First-principles data

Q: What does r²SCAN+rVV10 give for TaNb₂W₃Al₂ (space group C2, #5) (constrained to the TaMo₂W₃Al₂ lattice)?
A: The density of states within about 0.2 eV of the Fermi level is 0.901 states/eV per atom.

Task: estimate the r2SCAN meta-GGA result for SrVF₆ (space group Fm3̄m, #225) (remark: doubtful: the run may have ended in a false, metastable or unconverged electronic or spin state).
Answer: density of states within about 0.2 eV of the Fermi level 1.000 states/eV per atom

Task: estimate the WC result for La2AgAuSn4 (space group Amm2).
Answer: density of states within about 0.2 eV of the Fermi level 0.435 states/eV per atom

Q: What does r2SCAN meta-GGA give for Pb₂Ge₃C (space group P3m1, #156)?
A: The density of states within about 0.2 eV of the Fermi level is 0.184 states/eV per atom.

Task: estimate the r2SCAN meta-GGA result for La₄SnSe₃ (space group I4/mmm, #139) (ε_[110] = -2.25%, uniaxial).
Answer: density of states within about 0.2 eV of the Fermi level 0.426 states/eV per atom, energy relative to the unstrained cell 3.641 meV/atom and uniaxial stress, positive in tension -1.646 GPa

Task: estimate the r2SCAN meta-GGA result for WB₄ (space group Immm, #71).
Answer: density of states within about 0.2 eV of the Fermi level 0.077 states/eV per atom

Q: What does WC give for LuPt7 (space group Fm-3m) (remark: doubtful)?
A: The density of states within about 0.2 eV of the Fermi level is 1.031 states/eV per atom.

Q: What does BLYP give for TiFe₃Al₂ (space group P4/mmm, #123)?
A: The density of states within about 0.2 eV of the Fermi level is 0.941 states/eV per atom, the spin polarisation near the Fermi level is -49.65 % and the largest spin moment on one atom is 0.921 μB.